Simulation summary

MS2 run on CsCl-type cesium auride [Pm-3m, cubic] finished: energy of formation = -0.1 eV per atom